First-principles data

With RPBE//r2SCAN+rVV10, we obtain for the reaction AlMe2Cl → AlMeCl* + Me* (dissociative adsorption) on bare Si(100)-p(2×2) with asymmetric dimers (1.18 nm² cell) (remark: not checked against measurements) an E(pre-reaction complex) − E(surface) − E(gas-phase reactant) of -1.16 eV, a reaction energy ΔE (separated reactants → product) of -1.68 eV and a ΔEr (separated reactants → product) at the best site found of -1.83 eV. Calculations on P on Y's site in YAG (Y3Al5O12) (Ia-3d) with DD-RSH-CAM yield a r_min(P–O), charge state q = -2 of 1.77 Å and a Δr(P) from the lattice site, q = -2 of 1.03 Å. Calculations on the reaction O-AlMeCl* + O3 → O-AlCl(CH2-OOOH)* (oxidant's insertion; following O-H* + AlMe2Cl → O-AlMeCl* + CH4; the grafted Al is bonded to one O and one OH of the surface) on hydroxylated α-cristobalite SiO2(101) with 4.9 single silanols per nm² (1.63 nm² cell) with RPBE//r2SCAN+rVV10 (remark: not checked against measurements) yield an adsorption energy before reaction, E(adsorbed) − E(separated) of 0.05 eV, a reaction energy from separated reactants to product of -1.38 eV and an E(product, best site found) − E(separated reactants) of -1.41 eV. Calculations on B on Si's site with added H near the interface of HfO2 on Si(001) (0.0 Å into the amorphous HfO2 from interface 1, the upper (001) face of Si against HfO2) with r²SCAN (remark: one site in one model; the passivant doesn't stay bonded at the defect; this method missed its lab check) yield a r(O-H) at charge +2 of 0.966 Å, a harmonic O-H stretch frequency at charge +2 of 3722 1/cm, an anharmonic oxygen-hydrogen stretching wavenumber, charge +2 of 3528 1/cm, a harmonic O–deuterium stretch wavenumber, q = +2 of 2710 1/cm and an anharmonic O-D stretching frequency, charge state +2 of 2607 1/cm. Calculations on Si-substituted GaAlAs2 (P-4m2, 6.25% of Ga atoms replaced, dopant density 6.8×10²⁰ cm⁻³) (ordered alloy, periodic array of neutral dopants, at the undoped r2SCAN lattice, no spin-orbit coupling) with HSE06 on r2SCAN geometries (remark: not checked against measurements) yield a doping-induced valence band edge shift (aligned at the host cores) of -0.051 eV, a spectral weight retained by the valence band edge of 99 %, a VBM weight on Si of 0.4 %, a ΔEC on doping (host-core aligned) of -0.139 eV, an unfolded weight at the conduction band edge Ec of 93 % and a Si contribution to the conduction band minimum of 4.9 %. With r²SCAN, we obtain for an Y_Zn center in zinc-blende ZnS an yttrium Bader net charge at a total defect charge of +1 of 1.99 e. With PBEsol ΔSCF on r2SCAN+rVV10 geometries, we obtain for a Si atom (in C3H9Si; bonded to 3 C, and to O of the surface) of the adsorbed product of the step O-H* + SiMe3(NMe2) → O-SiMe3* + HNMe2 on hydroxylated hexagonal (wurtzite) ZnO(10-10) with terminal OH at 3.0, bridging OH at 3.0 and H2O at 3.0 per nm² (coverage 0.75 per nm²) (remark: its lab check passed, but had no case like this; the product may have lower forms) an EB(Si 2p3/2) (adsorbate-free surface E_vac = 0, calibrated to one experimental line) of 104.96 eV. Calculations on a free-standing (-111) slab of monoclinic (P21/c) ZrO2 with 6 cation layers (bare, doped with 1 Al for Zr and 1 F for O per 44 Å² cell, dopants in the middle layers) with r2SCAN on r2SCAN+rVV10 geometries (remark: not checked against measurements) yield a solution energy per Al, taking up corundum and HF and giving off monoclinic ZrO2 and H2O of 0.447 eV per Al and a doping-induced change in vacuum-level offset (absolute value) of 0.04 eV. Calculations on gaseous SnMe3(OMe) (name: methoxotrimethyltin) with binary-encounter-Bethe (BEB) theory on Hartree-Fock orbitals with an ωB97M-V threshold (remark: this method missed its lab check) yield a maximum total electron ionization cross section σ_max of 16.9 Å². Calculations on H2S oxidative addition at the (acac)Rh fragment to form (acac)RhH(SH) in the gas phase (acac: acetylacetonate) with ωB97M-V//ωB97X-D3(BJ) (remark: this method missed its lab check on activation energies; a ground state's spin is unsure; part of the path wasn't followed, so the barrier may be higher) yield an activation enthalpy ΔH‡ at 298 K relative to the separated reactants, triplet path of -58.9 kJ/mol. Calculations on an extra Cd atom in amorphous Si3N4 (charge 0, mean over cells) with r2SCAN+rVV10 on r2SCAN geometries (remark: not checked against measurements; a learned potential made the glass; the guest binds to a flaw of the glass in some cells; a lower path may be missing) yield a diffusion barrier for 10 Å of travel starting at the global-minimum site of 5.04 eV. Calculations on a Rh_Zr center in rhombohedral PZT 50/50 (R3m) with r2SCAN with HSE06 band edges (remark: a further charge may be stable) yield a maximum stable charge state, q_max of 2 e and a lowest thermodynamically stable charge state of -5 e. With HSE06, we obtain for a Ta_Al center in w-aluminum nitride (net spin 0 μB at charge +2 and 1 μB at charge +1) a ΔQ in the one-dimensional configuration coordinate diagram (+2/+1) of 2.04 amu^½ Å and a largest single-atom relaxation between charge states +2 and +1 of 0.13 Å. Calculations on interstitial H in amorphous In-Si-Zn-O with an In:Si:Zn atomic ratio of 3:1:2 (charge 0, with H bonded to Zn at 1.64 Å, Zn at 1.77 Å, and 2.30 Å from the nearest O) with r²SCAN (remark: a learned potential made the glass) yield a q_Bader(H) of -0.28 e. Calculations on O_i–Y_La in hexagonal lanthana (charge +2, at a 4-fold site of O, C1 symmetry, local vibrational mode: the 2nd highest of 2) with r²SCAN (remark: its lab check passed, but had no case like this; the structure may be metastable in r2SCAN) yield a ν_harm of 912 1/cm and a harmonic wavenumber ν̃ of the doubly ¹⁸O-labelled defect (both ¹⁶O replaced) of 886 1/cm. Calculations on the reaction CH3* + H* → CH4(g) (recombinative desorption) at two bonded surface atoms (In-CH3 and As-H) on otherwise clean InAs(110) (1.57 nm² cell) with ωB97M-V//r2SCAN+rVV10 (remark: not checked against measurements) yield a ΔE_rxn (separated products) of -0.34 eV, an E_rxn, adsorbed final state, no desorption of -0.58 eV and an E_des of the gaseous product of 0.23 eV. With r2SCAN+rVV10 on rescaled rev-vdW-DF2 geometries, we obtain for S in place of one Mo atom 0.7 Å below the Mo(111) surface (S relaxes off the site) (remark: the same calculation in rev-vdW-DF2 missed its lab check on pure metals) a S-for-Mo substitutional energy with μ(S) = E(H2S, gas) − E(H2, gas) and μ(Mo) = E(solid Mo) per atom of -1.49 eV and an E_segr from a like site at 5.2 Å depth to this site (negative if exothermic) of -3.18 eV. With HSE06, we obtain for interstitial Fe in ZnTe (F-43m) (remark: a lower state may be missing; a charge may not be stable; this method missed its lab check) a maximum stable charge state, q_max of 2 e. With transition-state theory on r2SCAN+rVV10 with PBEsol's prefactor, we obtain for a single Hf adatom at an A step (with a square microfacet) of Pt(111) (remark: this method missed its lab check on barriers; the adatom is metastable, as it's lower once it enters or rearranges the surface; the slab's magnetism may be an artefact) a jump rate per path over the step edge to the lower terrace at 25 °C of 1.6e-07 s⁻¹, a jump rate per path over the step edge to the lower terrace at 100 °C of 0.0011 s⁻¹, a jump rate per path over the step edge to the lower terrace at 250 °C of 26 s⁻¹ and a jump rate per path over the step edge to the lower terrace at 400 °C of 7100 s⁻¹. With RPBE on r2SCAN geometries, we obtain for vacancy-mediated indium diffusion in hexagonal vanadium aluminum carbide (P6_3/mmc) (on Al's site, paired with a vacancy of Al) (remark: not checked against measurements; activation energies built on it missed their lab check) an Em in the (001) plane of 0.74 eV and an energy of the highest solute–vacancy exchange transition state above the lowest-energy solute–vacancy pair of 0.57 eV. With transition-state theory with Eckart tunneling on PBE0-D3(BJ)//ωB97X-D3(BJ), we obtain for the protolytic elimination of HI from SiH2I2 + CH3SH to form SiH2ISCH3 in the gas phase (remark: the same calculation in ωB97M-V missed its lab check on rates; part of the path wasn't followed, so the barrier may be higher) a log10(k∞/cm³ molecule⁻¹ s⁻¹) at 100 °C of -21.8, a log10(k∞/cm³ molecule⁻¹ s⁻¹) at 200 °C of -20.3, a log10(k∞/cm³ molecule⁻¹ s⁻¹) at 300 °C of -19.2 and a log10(k∞/cm³ molecule⁻¹ s⁻¹) at 400 °C of -18.4. With LDA on r2SCAN+rVV10 geometries, we obtain for a ferroelectric o-phase (Pca21) Hf0.5Zr0.5O2 (111) layer between two grounded Ru (0001) contacts (6 cation planes thick, ordered alloy, hcp Ru strained to fit the film, abrupt single-domain model, polarization counted from cubic fluorite, with Ta in place of the metal of the electrode's first plane at its top interface, polarized away from the top interface) (remark: the same calculation in HSE06 missed its lab check; an electrode reconstructed) a conduction-band offset from the electrode Fermi level (P away from the interface) of 0.99 eV, an electron injection barrier at the electrode to which the polarization points of 1.69 eV, a hole Schottky barrier height with polarization pointing away from the interface of 2.97 eV and a Φp (P pointing toward the interface) of 2.27 eV. With HSE06, we obtain for Mg_Ga–Hf_Ga in beta-gallium(III) oxide (C2/m) (in its lowest form at each charge) (remark: the supercell may bias an open shell's anisotropy; not checked against measurements) a min eig(Pij), elastic dipole tensor, q = +1, EF − E_VBM = 0 (positive for expansion) of 10.9 eV, an intermediate principal value of the elastic dipole tensor (positive = expansive) for charge state +1, Fermi level at the VBM of 14.0 eV and a P_max(q = +1, EF = E_VBM), largest eigenvalue of the elastic dipole tensor (positive = expansion) of 15.7 eV. With LDA on PBEsol geometries, we obtain for VSi2 as a non-crystalline solid (melt-quenched, begun with parallel moments) (remark: not fully relaxed; a learned potential made the glass) an electronic density of states at the Fermi energy of 0.60 states/(eV atom) and an energy above the P6222 crystal of 0.381 eV/atom. Calculations on a Zn atom (neighbours O at 1.91, 1.96, 2.01 and 2.01 Å; nearest metal In at 2.86 Å; 2.46 Å from the defect) at interstitial H (charge +1; as a hydroxyl; nearest metals Zn at 2.4 Å, Zn at 2.5 Å, Zn at 2.6 Å, In at 2.7 Å and Zn at 3.0 Å) in amorphous indium-zinc oxide (1:2 In:Zn) with LAK on r2SCAN geometries (remark: such values missed their lab check; a learned potential made the glass) yield a zinc-67 quadrupolar coupling C_Q of -17.4 MHz and an asymmetry ηQ of the quadrupole coupling tensor of 0.85. With r²SCAN, we obtain for a Zn atom (bonded to 4 O; 3.89 Å from the defect) at an O vacancy holding one H (charge +1; as H on metal; the missing O was bonded to 1 In and 3 Zn; nearest metals Zn at 1.8 Å, In at 2.1 Å, Zn at 2.5 Å, Zn at 2.6 Å and Zn at 2.9 Å) in amorphous indium-zinc oxide (1:3 In:Zn) (remark: such values missed their lab check; a learned potential made the glass) a zinc-67 quadrupolar coupling C_Q of 14.7 MHz and an asymmetry ηQ of the quadrupole coupling tensor of 0.86. Calculations on the reaction CH3CH* → CH3C* + H* on Al/Cu-terminated η2-CuAl(001) (axes b < c < a) with harmonic transition-state theory on optB88-vdW//rev-vdW-DF2 (remark: the same calculation in rev-vdW-DF2 missed its lab check on barriers) yield a log10(kf/s⁻¹) at 200 °C of -4.3, a log10(kf/s⁻¹) at 300 °C of -1.2, a log10(kf/s⁻¹) at 400 °C of 1.0 and a log10 of the reverse rate coefficient in s⁻¹ per surface site at 300 °C, for unit coverages of the reacting species of 2.2. With PBEsol on r2SCAN geometries, we obtain for P substituting for Ni in amorphous Ni60Nb40 (mean over sites) (remark: not checked against measurements; a learned potential made the glass; some hops differ from the host atom's; only 2 sites gave a value; sites were chosen for an easy hop of the host's atom) a dopant–vacancy pair binding energy, adjacent Ni vacancy, positive if attractive of 0.18 eV. With HSE06, we obtain for H_i–Nb_Hf in baddeleyite-type hafnia (in its lowest form at each charge) (remark: the supercell may bias an open shell's anisotropy; not checked against measurements) a strain derivative of the defect formation energy, dE_f/dε, for biaxial tension in the (001) plane, q = +1, EF at the VBM of 2 meV/% and a dE^f/dε under [100] uniaxial tension, charge state +1, EF = EV of 20 meV/%. With harmonic transition-state theory on r2SCAN+rVV10//rev-vdW-DF2, we obtain for the reaction H2O* → OH* + H* on Ru(10-15) precovered with 1.2 dmbd per nm² (1.69 nm² cell, dmbd: 2,3-dimethylbutadiene) (remark: the same calculation in rev-vdW-DF2 missed its lab check on clean surfaces' barriers; any barrier to entering the layer is left out) a log10(reaction probability per collision from the gas) at 300 °C, site blocking by the layer ignored of 0.0. Calculations on an O vacancy filled by one H in amorphous In-Hf-Zn oxide, In:Hf:Zn atomic ratio 3:1:2 (charge +1, with H bonded to In at 1.83 Å, In at 2.09 Å, and 2.71 Å from the nearest O) with r²SCAN (remark: a learned potential made the glass; this method's wavenumbers just missed their lab check) yield a highest harmonic wavenumber of H of 1494 1/cm and a q_Bader(H) of -0.47 e. Calculations on a free-standing 0.36 nm thick (101) film of tetragonal Al3Ru2 (I4/mmm) (6 atomic layers, both faces Al-terminated and cut 0.58 Å above the next Al layer) with RPBE on rescaled r2SCAN geometries (remark: not checked against measurements; partly reconstructed from the ideal cut) yield an excess energy with respect to bulk at 0 K with metallic aluminum as the reference for surplus atoms of 0.711 eV/atom and a surface energy per nominal area at 0 K (excess atoms referenced to Al metal) of 1.48 J/m^2.